Computed values

r2SCAN predicts that an In atom (bonded to 7 O; 2.75 Å from the defect) at interstitial H (charge +1; as a hydroxyl; nearest metals Zn at 2.2 Å, Zn at 2.4 Å, Zn at 2.7 Å, In at 2.7 Å and In at 2.9 Å) in glassy InGaZnO<sub>4</sub> (remark: not checked against measurements; a learned potential made the glass; without the cell's charged background, about 0.2 eV higher per unit of positive charge; with the core hole its sign may differ) has an In 1s XPS binding energy shift (initial-state approximation) referenced to the mean of all In sites in the defect-free film of 0.16 eV and an initial-state ΔBE(In 1s) vs. the same atom without the defect of 0.14 eV.